First-principles data

crystal & space group & functional & result \\
\hline
Li4SmDy3S8 & R-3m & DFT (r2SCAN) & energy separation between the two highest valence bands 0.08 eV \\
HfRhSi & Pnma, #62 & DFT (r2SCAN) & plasma energy ħω_p 2.96 eV; vF,rms 2.87 ×10⁵ m/s; ρλ 16.7 ×10⁻¹⁶ Ω m²; minimum plasma frequency 2.59 eV; highest plasma frequency ωp in any direction 3.24 eV; ρλ along the most favorable axis 14.4 ×10⁻¹⁶ Ω m² \\
TlCeIn2I6 & R3, #146 & r2SCAN+U & valence-band effective DOS at 300 K 3e+19 cm^-3; ΔE to next VB (same spin) 0.30 eV; magnitude of the VBM offset between spin channels 0.01 eV \\
La3GaOS5 & Pnma & DFT (r2SCAN) & energy separation between the two highest valence bands 0.19 eV \\
SrPbTeO6 & P-31c, #163 & DFT (r2SCAN) & effective mass of electrons in the (001) plane 0.40 m_e; electron effective mass along the c axis 0.67 m_e \\
SrCuIn2 & Cmcm, #63 & DFT (r2SCAN) & shear modulus of elasticity 26.5 GPa; Young's modulus (Y) 66.8 GPa; Poisson's ratio 0.26; density 6.42 g/cm^3; bulk modulus 44.1 GPa; elastic anisotropy (universal index) 0.79 \\
Ba2EuB6O12 & R-3 & DFT (r2SCAN) & ΔE to next VB (same spin) 0.00 eV \\
Sc3Ni2Zn & P4/mmm, #123 & DFT (r2SCAN) & density of states at the Fermi level 0.61 per eV per atom \\